Calculated properties

Na3TaNb2O6 in P-6m2, temperature: 300 by Boltzmann equation in r²SCAN → mean lattice thermal conductivity at 300 K by the Boltzmann equation in r2SCAN 27.59 W/(m K), lattice thermal conductivity in r2SCAN at 300 K in the worst direction 4.40 W/(m K), ratio of the lattice thermal conductivity in r2SCAN at 300 K in the best direction to that in the worst 8.9, mean width of the phonons, as a share of their frequency, in r2SCAN at 300 K 1.0 %, share of the lattice thermal conductivity that is tunnelling between modes at 300 K by the Boltzmann equation in r2SCAN 0.94 %
Pd3As2Se4 in C2/c, temperature: 600, bands: hse06, carriers: electrons, doping: 19 by r²SCAN's bands fitted to HSE06's (with spin-orbit coupling) → band gap of the bands used, in HSE06 with spin-orbit coupling 1.07 eV
CuLaO3 in Pnma, temperature: 300 by HSE06 → lattice thermal conductivity in its best direction at 300 K by the Boltzmann equation in HSE06 12.93 W/(m K), mean lattice thermal conductivity with one isotope of each element at 300 K by the Boltzmann equation in HSE06 8.55 W/(m K), share of the heat-carrying phonons' scattering that is by four-phonon collisions at 300 K by the Boltzmann equation in HSE06 3.0 %, free path beyond which half of the heat is carried at 300 K by the Boltzmann equation in HSE06 39.2 nm, lattice thermal conductivity along a at 300 K by the Boltzmann equation in HSE06 5.21 W/(m K), lattice thermal conductivity along b at 300 K by the Boltzmann equation in HSE06 12.93 W/(m K)
V2SiO4 in Fd-3m, temperature: 600 by r²SCAN+U (remark: without scattering by spins) → lattice thermal conductivity in its best direction at 600 K by the Boltzmann equation in r2SCAN+U 15.07 W/(m K), mean lattice thermal conductivity with one isotope of each element at 600 K by the Boltzmann equation in r2SCAN+U 15.08 W/(m K), lattice thermal conductivity along a at 600 K by the Boltzmann equation in r2SCAN+U 15.07 W/(m K), lattice thermal conductivity along b at 600 K by the Boltzmann equation in r2SCAN+U 15.07 W/(m K), lattice thermal conductivity along c at 600 K by the Boltzmann equation in r2SCAN+U 15.07 W/(m K)
BaCa2P2 in P-3m1 by r²SCAN+rVV10 → bulk modulus 44 GPa
CoFe5B2 in Pmn2_1 by r2SCAN → shear modulus 96 GPa, Young's modulus 250 GPa
WTiGe2Si2 in F222 by PBEsol → volume 14.4 Å³/atom
AlGe8Sb in Pmn2_1, (010) face by r²SCAN+rVV10 → ionization energy 4.45 eV
In3MgON3 in Pmc2_1 by Meep, on r²SCAN+rVV10 with the gap of HSE06 → wire-grid extinction ratio at 193 nm 47.3 dB, wire-grid transmittance at 193 nm 28 %
Lu2CaO4 in Fd-3m by HSEsol → formation energy -3.55 eV/atom
In2Cu2Pd5 in P4_2/mnm, (301) face by r2SCAN → surface energy 1.27 J/m2
Sc8O7 in R-3m by r2SCAN → density 4.40 g/cm³, energy above competing phases 91 meV/atom, cohesive energy 6.38 eV/atom, states at Fermi level 0.44 per eV per atom